optB88-vdW predicts that rhombohedral LiAgCl$_{2}$ in #160 (remark: doubtful) has a harmonic mean of the directional hole effective masses of 2.534 m₀.
PBE+U predicts that monoclinic Ca$_{3}$MgCrO$_{6}$ in #15 has a net magnetization of 0.2 Bohr magnetons per atom.
DFT-PBEsol predicts that orthorhombic In$_{2}$AlAsSb$_{2}$ in #22 has a unit-cell parameter a of 3.080 angstrom, a length of lattice vector b of 7.846 angstrom, a lattice constant c of 23.82 angstrom, a ρ$_{calc}$ of 6.634 g/cc, a nearest-neighbor distance averaged over all atoms of 2.809 angstrom and a smallest first-neighbour distance of aluminum of 2.798 angstrom.
DFT-PBEsol predicts that monoclinic AgS in #15 (under biaxial strain of -1.6% in the (001) plane) has a d$_{max}$ from S to its first coordination shell of 2.510 angstrom and an ε$_{zz}$ (z normal to the (001) plane) of 1.946 %.